First-principles data

RPBE//rev-vdW-DF2 run on bond-breaking step that turns adsorbed Al(CH3)2Cl into adsorbed Al(CH3)2 plus chlorine adatom on Al/Rh-terminated RhAl(110) (remark: this method puts whole depositions too far uphill) finished: ΔE of reaction with adsorbates at infinite separation = 0.13 eV
rev-vdW-DF2 run on SiH2Cl2* ⟶ SiH2Cl* + Cl* dissociation on the mixed Ru/Si-terminated (110) facet of RuSi (CsCl type) (remark: not checked against measurements) finished: ΔE of reaction with adsorbates at infinite separation = 0.29 eV
ωB97M-V//r²SCAN+rVV10 run on a-SiO2 with a surface OH coverage of 4.1 per nm², reaction O-H* + Mo(cht)(CO)3 → O-Mo(CO)3(cht·H)* (Mo(cht)(CO)3 = tricarbonyl(cycloheptatriene)molybdenum) at a full inhibitor layer of (dimethylamino)trimethylsilane (bound by SiMe3(NMe2) + H* → SiC3H9* + C2H7N; 2.8 per nm²), less one molecule per cell,, 1.45 nm² cell (remark: not checked against measurements; one patch of a glass that a learned potential made; the slab has a lower form) finished: energy change of reaction from isolated reactants to adsorbed products = -0.46 eV
RPBE//r²SCAN+rVV10 run on otherwise clean Si(001)-2×1 at ε∥ = +3.0%, reaction SiH2Cl* → SiH2* + Cl* (decomposition of an adsorbed fragment; the group's Cl moves to a surface Si atom that is three or more bonds from its site, and its Si atom bonds to a surface Si atom that is two bonds from its site) at the two atoms of one dimer (Si-SiH2Cl and Si-Cl), 2.51 nm² cell (remark: not checked against measurements; a bare dimer is flat rather than buckled in some state; its electronic state is in doubt; on this stretched face a flat dimer may be lower; the path was followed in a higher electronic state) finished: energy of reaction = -0.16 eV
optB88-vdW//rev-vdW-DF2 run on the reaction CH2C(CH2)CHO* + O* → CH2C(CH2)CO* + OH* on Ru(10-11) (remark: not checked against measurements) finished: ΔE of reaction with adsorbates at infinite separation = 0.44 eV
rev-vdW-DF2 on r²SCAN+rVV10 geometries run on organosilicate glass (SiCOH) with CH2 as a quarter of its bridges (modelled as Si32C16O48H32), reaction Si-O + HCl → Si-Cl + H-O of one molecule with one Si-O bond, at one 1.63 Å bond picked for a low transition state, with the attacked Si bonded to 3 O and 1 C, and the leaving O to 2 Si at an angle of 130° to the bond (remark: the same calculation in r2SCAN+rVV10 missed its lab check on reaction energies; the glass is a bond-switching model; the attacked bond doesn't fully break) finished: overall reaction energy from the free gas molecule and guest-free glass to the product (negative if downhill) = 0.47 eV
RPBE//rev-vdW-DF2 run on reaction Mo(cyclo[CCHCHCHCHCH])(C6H6)* → Mo(C6H6)* + cyclo[CCHCHCHCHCH]* on Si-terminated tetragonal MoSi2(112) (remark: this method puts whole depositions too far uphill) finished: ΔE of reaction with adsorbates at infinite separation = -1.75 eV
HSE06-D3(BJ)//r²SCAN+rVV10 run on otherwise H-covered 4H-SiC(0001) with bilayer steps, reaction SiH3* + H* → SiH2* + H2(g) (elimination from an adsorbed fragment; the group's H leaves with the other site's H, and its Si atom bonds to that site) at two neighbouring atoms of a step's edge (C-SiH3 and C-H), 2.62 nm² cell (remark: not checked against measurements) finished: reaction energy ΔEr to the isolated products = 2.47 eV, reaction energy to the adsorbed products, before desorption = 2.40 eV, energy needed to release the adsorbed product into the gas phase = 0.07 eV
RPBE//r²SCAN+rVV10 run on bare Mo(110) surface, reaction Mo(NtBu)2(NMe2)2 → C12H29MoN4* + H* (by C-H scission; Mo(NtBu)2(NMe2)2 = bis(tert-butylimido)bis(dimethylamido)molybdenum), 1.54 nm² cell (remark: not checked against measurements) finished: E(adsorbed products) − E(separated reactants), with the surface annealed = -1.19 eV
RPBE//rev-vdW-DF2 run on the reaction SiHN(C(CH3)(NCH3))(CH3)* → Me-amd* + SiH* on Sc/Si-terminated ScSi(010) (axes c < a < b), Me-amd: N,N'-dimethylacetamidinate (remark: not checked against measurements; the program warned about an electronic state) finished: ΔE of reaction with adsorbates at infinite separation = -1.35 eV
rev-vdW-DF2//r²SCAN+rVV10 run on β-Si3N4(0001) with 6.0 × 10¹⁴ cm⁻² OH and 6.0 × 10¹⁴ cm⁻² NH, reaction O-H* + HfCp(OMe)3 → O-Hf(OMe)3* + CpH (HfCp(OMe)3 = (cyclopentadienyl)trimethoxohafnium), 1.50 nm² cell (remark: not checked against measurements; the slab has a lower form) finished: energy change of reaction from isolated reactants to adsorbed products = -0.67 eV, overall reaction energy, separated reactants to separated products = -0.39 eV, energy of the separated products relative to the separated reactants, with surface annealing = -0.56 eV, energy cost of desorbing the volatile by-product = 0.27 eV
RPBE//rev-vdW-DF2 run on the reaction CH3C(O)N* + O* → CH2C(O)N* + OH* on Cu(111) (remark: not checked against measurements) finished: ΔE of reaction with adsorbates at infinite separation = 1.04 eV
rev-vdW-DF2 run on the reaction AlF2* → AlF* + F* on Al-terminated γ-TiAl(110) (remark: this method puts whole depositions too far uphill) finished: ΔE of reaction with adsorbates at infinite separation = 0.42 eV
r²SCAN+rVV10 run on InGaZnO4 in the amorphous state, reaction Zn-O + HF → Zn-F + H-O of one molecule with one Zn-O bond, at one 1.97 Å bond picked as typical, with the attacked Zn bonded to 5 O, and the leaving O to 1 Ga, 1 Zn and 1 In at angles of 99° and 126° to the bond (remark: this method missed its lab check on reaction energies; a learned potential made the glass; other bonds change too; the search is unsure in glasses with a metal; the molecule falls apart with no barrier; the attacked bond doesn't fully break; includes a lasting rearrangement of the glass) finished: overall reaction energy from the free gas molecule and guest-free glass to the product (negative if downhill) = -0.23 eV
r²SCAN+rVV10//rev-vdW-DF2 run on CH3N(CH2)NH2(ads) → CH3N(CH)NH2(ads) + H(ads) on the Rh(111) surface (remark: not checked against measurements; the slab's lower magnetic state isn't used) finished: ΔE of reaction with adsorbates at infinite separation = -0.11 eV
rev-vdW-DF2 run on bond-breaking step that turns adsorbed SiHI3 into adsorbed SiHI2 plus iodine adatom on Ni/Si-terminated NiSi(111) (remark: not checked against measurements) finished: ΔE of reaction with adsorbates at infinite separation = -1.64 eV
r²SCAN+rVV10//rev-vdW-DF2 run on Mo(NH)Br* + H* → Mo(NH)* + HBr* on the Mo/N-terminated β-Mo2N(001) surface (remark: this method puts whole depositions too far uphill; the program warned about an electronic state) finished: ΔE of reaction with adsorbates at infinite separation = 3.06 eV
optB88-vdW//rev-vdW-DF2 run on decomposition of surface-bound AlH(CH3)2Cl to surface-bound AlH(CH3)Cl and CH3 on aluminum-terminated Al3Ta(110) (remark: this method puts whole depositions too far uphill) finished: ΔE of reaction with adsorbates at infinite separation = -0.23 eV
r²SCAN+rVV10//rev-vdW-DF2 run on step in which adsorbed TiCl4 and adsorbed AlH3 react to give adsorbed AlH3Cl and adsorbed TiCl3 on Al-terminated Al3Ti(110) (remark: this method puts whole depositions too far uphill; may include the slab's own magnetism) finished: ΔE of reaction with adsorbates at infinite separation = 0.12 eV
r²SCAN+rVV10//rev-vdW-DF2 run on reaction Al(acac)(CH3)* → Al(acac)* + CH3* on Al/Co-terminated CoAl(110), acac: acetylacetonate (remark: this method puts whole depositions too far uphill; the program warned about an electronic state; the slab's lower magnetic state isn't used) finished: ΔE of reaction with adsorbates at infinite separation = 0.03 eV
ωB97M-V//r²SCAN+rVV10 run on amorphous HfO2 with 6.7 OH per nm², reaction ZrCl4 → ZrCl3* + Cl*, 1.19 nm² cell (remark: not checked against measurements; one patch of a glass that a learned potential made) finished: energy change of reaction from isolated reactants to adsorbed products = -2.41 eV
RPBE//rev-vdW-DF2 run on the reaction SiClCH3* → CH3* + SiCl* on Si-terminated TaSi2(10-12) (remark: not checked against measurements) finished: ΔE of reaction with adsorbates at infinite separation = -0.14 eV
optB88-vdW//r²SCAN+rVV10 run on O-terminated TiN(111) with 1 ML O on the sites of the next N layer and H on 1/3 of the O atoms, reaction OH* + aniline → NHPh* + H2O, 0.93 nm² cell (remark: not checked against measurements) finished: energy change of reaction from isolated reactants to adsorbed products = 0.51 eV, overall reaction energy, separated reactants to separated products = 1.18 eV, energy cost of desorbing the volatile by-product = 0.67 eV
rev-vdW-DF2 run on reaction N2* → 2 N* on Si-terminated C49-TiSi2(021) (axes a < c < b) (remark: not checked against measurements) finished: ΔE of reaction with adsorbates at infinite separation = -2.30 eV
RPBE//r²SCAN+rVV10 run on amorphous Si2N2O with 1.7 NH2, 3.4 OH and 3.4 NH per nm², etch step (*NH)(*O)SiF2 + HCl(g) → (*O)SiClF2···*NH2 (HCl adding across the Si-N back bond; once the site has reacted with 1 HF), at the Si that starts bonded to F at 1.58, F at 1.60, O at 1.62 and N at 1.68 Å, 1.18 nm² cell (remark: not checked against measurements; its edge-sharing tetrahedra may be unusually reactive; one patch of a glass that a learned potential made; one site of one small amorphous model; other bonds change too; the surface is metastable, as it has a lower form) finished: product energy relative to the separated reactants = 0.24 eV
optB88-vdW//rev-vdW-DF2 run on the reaction SiF3N(CH3)2* → SiF2N(CH3)2* + F* on Si-terminated MnP-type RhSi(011) (axes b < a < c) (remark: not checked against measurements) finished: ΔE of reaction with adsorbates at infinite separation = -1.31 eV
RPBE//rev-vdW-DF2 run on reaction CuI* → Cu* + I* on Al-terminated θ-CuAl2(001) precovered with 10.9 Al per nm², 1.46 nm² cell (remark: this method puts whole depositions too far uphill; an adsorbed state may be short-lived; it may split as it lands) finished: ΔE of reaction with adsorbates at infinite separation = -0.20 eV
r²SCAN+rVV10//rev-vdW-DF2 run on reaction Al(N(CH3)2)(acac)* → Al(acac)* + N(CH3)2* on Al-terminated RuAl(100), acac: acetylacetonate (remark: this method puts whole depositions too far uphill) finished: ΔE of reaction with adsorbates at infinite separation = 1.41 eV
HSE06-D3(BJ)//r²SCAN+rVV10 run on H-terminated Si(001)-(2×1), reaction Cl(g) + H* → HCl(g) (abstraction by a radical) at a surface Ge atom next to Ge, 2.36 nm² cell (remark: not checked against measurements) finished: reaction energy ΔE, separated reactants → separated products = -1.38 eV, reaction energy from separated reactants to adsorbed products, before desorption = -1.64 eV, energy needed to release the adsorbed product into the gas phase = 0.26 eV
optB88-vdW//r²SCAN+rVV10 run on a-Al2O3 with a surface OH coverage of 7.2 per nm², reaction O-H* + RuO4 → O-RuO3(OH)*, 1.11 nm² cell (remark: not checked against measurements; one patch of a glass that a learned potential made; other bonds change too; the slab has a lower form) finished: energy change of reaction from isolated reactants to adsorbed products = -0.03 eV
rev-vdW-DF2 on r²SCAN+rVV10 geometries run on OH-containing amorphous SiO2 (OH/Si molar ratio 1/6, cell composition Si36O75H6), reaction Si-OH + H2O → Si-OH + H2O of one molecule with one Si-OH bond, lowest found in a search over such bonds (remark: the same calculation in r2SCAN+rVV10 missed its lab check on reaction energies; the glass is a bond-switching model; an exchange, so it measures only a rearrangement of the glass) finished: reaction energy (relative to the gas-phase molecule and pristine glass, by-product in the gas phase, negative if exothermic) = -0.08 eV
r²SCAN+rVV10//rev-vdW-DF2 run on the reaction cyclo[C(CHC)CHCHCHCH]* → CHCHCHCHCCHC* on Ni(111) (remark: not checked against measurements) finished: ΔE of reaction with adsorbates at infinite separation = 0.55 eV